Calculated properties

B3AsO6 (C2) by DFT-PBE => formation energy -2.1 eV per atom
Mn3Rh4Sb (I4/mmm) by DFT (r2SCAN) => formation energy -0.5 eV per atom
CsLiCdTe2 (I-4m2) by r2SCAN+rVV10 => formation energy -1.1 eV per atom
Co7Ni (R-3m) by DFT (r2SCAN) => formation energy 0.0 eV per atom
ThGeO4 (I41/amd) by DFT-PBE => formation energy -2.8 eV per atom
YCuTe2 (P3m1) by hybrid DFT (HSE06) => formation energy -1.1 eV per atom
Mn2TiO5 (P-1) by r2SCAN+U => formation energy -2.5 eV per atom
LiMo3AsS5 (Cm) by DFT (r2SCAN) => formation energy -0.9 eV per atom
NaScHfO4 (Cmc2_1) by DFT (r2SCAN) => formation energy -3.3 eV per atom
Bi2Te3 (bismuth telluride) (P-3m1) by r2SCAN+rVV10 => formation energy -0.3 eV per atom; vs measured: Bi2Te3 (R-3m): formation enthalpy = -78.2 kJ/mol
CsNa2Zn3Sb3 (P-6m2) by HSEsol => formation energy -0.4 eV per atom
H5IO3 (C2) by r2SCAN+D4 => formation energy -0.8 eV per atom
CrRuO4 (P2/c) by r2SCAN+U => formation energy -1.7 eV per atom
SrCuN (P-6m2) by DFT (r2SCAN) => formation energy -0.1 eV per atom
Mn4SiSe2 (I4/mmm) by DFT (r2SCAN) => formation energy -0.6 eV per atom
BaB2O3F2 (P321) by hybrid DFT (HSE06) => formation energy -3.0 eV per atom